First-principles data

According to hybrid DFT (HSE06), a N dopant on an O site in monoclinic zirconia in P21/c (on the O site with 3 Zr neighbours at a mean 2.09 Å, net spin 1 μB at charge +4 and 0 μB at charge +3, in a metastable form at charge +4) (remark: it has rearranged away from the named sites; one charge is never the lowest (negative U); the spin is unsure; such energies were too low in their lab check) has a vertical emission energy for radiative capture of an electron by the defect in charge state +4 of 2.51 eV and a vertical optical ionization energy, electron to the conduction band, initial charge state +3 of 5.15 eV.
At the PBEsol on rescaled r2SCAN geometries level, the V_Si–Ar complex in titanium disilicide in Cmcm (the lowest of the inequivalent Si sites, Ar next to 4 Ti and 8 Si) (remark: not checked against measurements; the lowest interstitial has a host atom off its site, which may take a high barrier to reach; the small cell strains the interstitial, raising its energy; includes the vacancy's move to another kind of site) shows an interstitial Ar–vacancy binding energy without zero-point correction (positive = attractive) of 4.86 eV and a zero-point-corrected vacancy binding energy E_bind of interstitial Ar (ZPE from r2SCAN, positive when binding is favorable) of 4.87 eV.
According to r2SCAN+rVV10//rev-vdW-DF2, an adlayer of dmap on Al-terminated NiAl(100) (1.49 nm² cell, dmap: 1-dimethylamino-2-propoxide) (remark: not checked against measurements; a forced packing, past saturation) has an integral formation energy per adsorbate at 5.4 nm⁻² coverage, vs. CH4(g), H2O(g), NH3(g) and H2(g) of 3.78 eV and an integral formation energy per adsorbate at 6.0 nm⁻² coverage, vs. CH4(g), H2O(g), NH3(g) and H2(g) of 4.17 eV.
At the r2SCAN+rVV10 level, polar orthorhombic (Pca21) HfO2 with Sr on 6.25% of the cation sites and compensating vacancies on 3.12% of the O sites ((111) film at 0% biaxial strain, one quasi-random Hf30Sr2O62 cell) shows an avg. polar displacement of anions vs. ideal fluorite lattice sites of 0.278 angstrom.
According to HSE06 on r2SCAN geometries, a Ga atom (neighbours O at 1.83, 1.85, 1.87 and 1.97 Å; nearest metal In at 3.00 Å; 5.9 Å from the defect) at an O vacancy holding one H (charge 0; as H on metal; the missing O was bonded to 4 Zn; nearest metals Zn at 1.8 Å, Zn at 2.2 Å, Zn at 2.8 Å, Zn at 2.9 Å and In at 3.4 Å) in amorphous InGaZnO_x (In/Ga/Zn molar ratio 1/3/6) (remark: not checked against measurements; a learned potential made the glass; it may ionize in a larger cell; this method's Ga and In couplings were 30 to 70% too small in two measured radicals; the isotropic part lacks core polarization; this form is never the stable one in HSE06) has an A_iso(⁶⁹Ga) of 62.7 MHz, a smallest-magnitude principal component of the ⁶⁹Ga HFC tensor of 60.3 MHz, a ⁶⁹Ga HFC tensor principal value of intermediate magnitude of 60.5 MHz and a largest-magnitude ⁶⁹Ga A-tensor principal component of 67.3 MHz.
At the transition-state theory on r2SCAN+rVV10 level, the reaction Si-O + HBr → Si-Br + H-O of one molecule with one Si-O bond in Si4O5N2 (amorphous) (at one 1.62 Å bond picked for a low transition state, with the attacked Si bonded to 2 O and 2 N, and the leaving O to 2 Si at an angle of 132° to the bond) (remark: not checked against measurements; a learned potential made the glass; the attacked bond doesn't fully break; no tunnelling or back reaction) shows a log10 prefactor (s⁻¹, incl. ZPE term, 25 °C) of 11.3, a log₁₀ k (k in s⁻¹, from the reactant complex, 400 °C) of 4.8, a log10 per-bond rate (s⁻¹, equilibrated with 1 bar of gas, 400 °C) of 0.5, a log10 prefactor (s⁻¹, incl. ZPE term, 400 °C) of 11.7, a log₁₀ k (k in s⁻¹, from the reactant complex, 900 °C) of 7.8 and a log10 per-bond rate (s⁻¹, equilibrated with 1 bar of gas, 900 °C) of 2.5.
At the DFT (r2SCAN) level, an O atom (bonded to 3 Ga; 2.99 Å from the defect) at an O vacancy holding one H (charge +1; as H on metal; the missing O was bonded to 3 Ga; nearest metals Ga at 1.7 Å, Ga at 1.9 Å, Ga at 2.3 Å, Ga at 3.0 Å and Ga at 3.7 Å) in amorphous Ga2O3 (remark: not checked against measurements; a learned potential made the glass; without the cell's charged background, about 0.2 eV higher per unit of positive charge; with the core hole its sign may differ) shows a ΔE_B(O 1s, initial state) with respect to the pristine-film O average of 0.72 eV and an initial-state O 1s core-level binding energy shift relative to the same atom in the defect-free structure of 0.40 eV.
At the rev-vdW-DF2 level, SiHSi_ads on rhodium (100) (remark: an adsorbate has partly split) shows a net charge of the adsorbed species by Bader analysis of 1.51 e, an adsorbate-induced work function change, one adsorbate per 1.16 nm² of -0.11 eV and an ω_max of the adsorbate (harmonic) of 2089 cm-1.